Computed values

[r²SCAN+rVV10] rubidium zinc indium arsenide RbZnInAs2 in C2/m, no. 12: calculated VBM–CBM gap = 0.76 eV
[r²SCAN] Mn3Co2RuAs3 in Amm2: Mn 3d PDOS at E_F (states/eV/Mn atom) = 0.38, Co 3d PDOS at E_F (states/eV/Co atom) = 0.66, Ru 4d PDOS at E_F (states/eV/Ru atom) = 0.70, As 4s PDOS at E_F (states/eV/As atom) = 0.038, As 4p PDOS at E_F (states/eV/As atom) = 0.23